Simulation summary

Compound & Space group & System & Theory & Remark & Result & experiment \\
\hline
ordered InTe$_{0.5}$Se$_{0.5}$ & - & 2D sheet & PBE & doubtful: it includes the strain energy of another functional's geometry & formation energy -0.42 eV/atom & - \\
MnAu2 & I4/mmm & (001) surface, 8.6 Å film & PBEsol & - & density of states within about 0.2 eV of the Fermi level 0.565 states/eV per atom; spin polarisation near the Fermi level -36.32 %; largest spin moment on one atom 3.985 μB & - \\
rhombohedral chromium trichloride & - & 2D sheet, 1 ML & r2SCAN & - & magnetic moment 0.75 μB/atom & - \\
hafnium zirconium titanium oxide HfZr$_{2}$TiO$_{8}$ & I-42m, #121 & neutral vacancy on the Zr sublattice (VZr), cell size N$_{atoms}$ = 24 & LAK & - & net spin moment of the cell 4 μB; largest spin moment on one atom 0.668 μB & - \\
SnSi$_{2}$Ge$_{3}$ & Imm2, #44 & - & r2SCAN & - & lattice constant a 4.046 Å; lattice constant b 12.14 Å; lattice constant c 5.737 Å; density 4.629 g/cm³; mean distance to the nearest neighbour 2.432 Å; shortest distance between two atoms other than H 2.397 Å & - \\
tantalum(V) oxide (Ta$_{2}$O$_{5}$) & Pmmn, #59 & (010) surface plane, thickness t = 19.5 Å & PBEsol & - & calculated band gap 0.98 eV & bulk Ta2O5 (phase not stated): band gap 3.9 eV \\
ilmenite-type magnesium metastannate & R-3, #148 & - & HSE06@PBE & - & calculated smallest direct gap 4.800 eV & - \\
Si & - & (001) film, about 10 Å thick, with Ge for the outermost Si & PBEsol & doubtful & density of states within about 0.2 eV of the Fermi level 0.405 states/eV per atom & - \\
LiAlSi & P4/nmm & (001) surface, 6.6 Å film & PBEsol & - & surface energy 0.41 J/m2 & - \\
orthorhombic germanium monosulfide & Pnma, #62 & 2D sheet, 4-layer slab & LDA & - & cleavage energy 0.53 J/m2 & - \\
B20 CoSi & P213 & neutral Co vacancy, 32-atom cell & PBE & - & mean outward shift of the defect site's first shell of neighbours -0.035 Å; largest shift of a host atom 0.093 Å & - \\
vacancy-ordered double perovskite cesium hexachlorostannate(IV) & - & (110) surface plane, thickness t = 7.3 Å & vdW-DF-cx & doubtful: it includes the strain energy of another functional's geometry & surface energy 0.23 J/m2 & - \\
SnPtS$_{3}$Se & P3m1, #156 & (0001) biaxial strain ε$_{∥}$ = -0.8%, ordered-cell indexing & r²SCAN0 & - & calculated widest gap near the Fermi level 2.193 eV; calculated gap between filled and empty levels 2.193 eV & - \\
tungsten molybdenum silicide W$_{2}$MoSi$_{6}$ & - & (100) surface slab, ~12 Å thick ({112} of the parent tetragonal lattice) & SCAN & - & calculated band gap 0.00 eV & - \\
graphite (carbon) & P6$_{3}$/mmc, #194 & substitutional Li dopant (LiC) (site 1 of 2), substituted fraction x = 1/48 & r2SCAN & doubtful: the moment doesn't fit the electron count, so bands are partly filled on this k-mesh & calculated gap between filled and empty levels 0.000 eV & - \\
ordered Hf$_{0.5}$Zr$_{0.5}$S$_{2}$ & C2/m, #12 & 2D sheet, 1 ML & LDA & - & ionization potential 6.52 eV & - \\